{"formula": "Ti3Te4Se2", "sg": "P3m1", "xc": "r2SCAN+rVV10", "states at Fermi level with spin-orbit coupling [per eV per atom]": 0.36}
{"formula": "MgRuSn₄", "sg": "I4/mcm", "xc": "r²SCAN", "states at Fermi level with spin-orbit coupling [per eV per atom]": 0.22}
{"formula": "Ca₆IrAu₂", "sg": "P2₁/c", "xc": "r²SCAN", "states at Fermi level with spin-orbit coupling [per eV per atom]": 0.49}
{"formula": "Hf6PtTe2", "sg": "P-62m", "xc": "r²SCAN", "states at Fermi level with spin-orbit coupling [per eV per atom]": 0.47}
{"formula": "BaPtAs₂", "sg": "Cm", "xc": "r2SCAN+rVV10", "states at Fermi level with spin-orbit coupling [per eV per atom]": 0.11}
{"formula": "Pd₅CuBi₂", "sg": "Pmma", "xc": "r²SCAN", "states at Fermi level with spin-orbit coupling [per eV per atom]": 0.52}
{"formula": "MgTiAuZn", "sg": "F4̄3m", "xc": "r²SCAN", "states at Fermi level with spin-orbit coupling [per eV per atom]": 0.49}
{"formula": "Ca₂Pt₃Sn₅", "sg": "Pnma", "xc": "r²SCAN", "states at Fermi level with spin-orbit coupling [per eV per atom]": 0.27}
{"formula": "ZrSeI", "sg": "Pmmn", "xc": "r2SCAN+rVV10", "states at Fermi level with spin-orbit coupling [per eV per atom]": 0.38}
{"formula": "Mn₂PdAu", "sg": "Pmmm", "xc": "r²SCAN", "states at Fermi level with spin-orbit coupling [per eV per atom]": 0.34}
{"formula": "Sr₂Pt₂Au", "sg": "C2/c", "xc": "r²SCAN", "states at Fermi level with spin-orbit coupling [per eV per atom]": 0.30}
{"formula": "HfPdAu", "sg": "C2/m", "xc": "r²SCAN", "states at Fermi level with spin-orbit coupling [per eV per atom]": 0.31}
{"formula": "NiPd5Au4", "sg": "P4/mmm", "xc": "r²SCAN", "states at Fermi level with spin-orbit coupling [per eV per atom]": 0.55}
{"formula": "Ni₂PtSb", "sg": "P4/mmm", "xc": "r²SCAN", "states at Fermi level with spin-orbit coupling [per eV per atom]": 0.51}
{"formula": "Tl₅Cu₁₄Se₁₀", "sg": "C2/m", "xc": "r²SCAN", "states at Fermi level with spin-orbit coupling [per eV per atom]": 0.26}
{"formula": "Pd₉InSn₂", "sg": "P4/mmm", "xc": "r²SCAN", "states at Fermi level with spin-orbit coupling [per eV per atom]": 0.56}
{"formula": "Sc2Ta4Al3C3", "sg": "C2/c", "xc": "r²SCAN", "states at Fermi level with spin-orbit coupling [per eV per atom]": 0.57, "cohesive energy with spin-orbit coupling [eV/atom]": 6.64}
{"formula": "Mo₂CoIr₅", "sg": "Amm2", "xc": "r²SCAN", "states at Fermi level with spin-orbit coupling [per eV per atom]": 0.64}
{"formula": "Y₄Sn₃", "sg": "I4̄3d", "xc": "r²SCAN", "states at Fermi level with spin-orbit coupling [per eV per atom]": 0.10}
{"formula": "hafnium indium carbide", "sg": "R3̄m", "xc": "r²SCAN", "states at Fermi level with spin-orbit coupling [per eV per atom]": 0.23}
{"formula": "HfFeCo₂", "sg": "R3̄m", "xc": "r²SCAN", "states at Fermi level with spin-orbit coupling [per eV per atom]": 0.84, "cohesive energy with spin-orbit coupling [eV/atom]": 5.19}
{"formula": "ZrTiW", "sg": "Imma", "xc": "r²SCAN", "states at Fermi level with spin-orbit coupling [per eV per atom]": 1.16, "cohesive energy with spin-orbit coupling [eV/atom]": 5.92}
{"formula": "NiAgSb₄", "sg": "P2₁/c", "xc": "r²SCAN", "states at Fermi level with spin-orbit coupling [per eV per atom]": 0.53}
{"formula": "Ti₆Mn₅Pt", "sg": "Immm", "xc": "r²SCAN", "states at Fermi level with spin-orbit coupling [per eV per atom]": 0.59, "cohesive energy with spin-orbit coupling [eV/atom]": 4.41}